First-principles data

ordered Ba$_{0.5}$Ca$_{0.5}$Sn (#63), (130) surface by r2SCAN => surface energy 0.6 J/m²
HfTe (#129), (001) surface by r2SCAN+rVV10 => surface energy 0.3 J/m²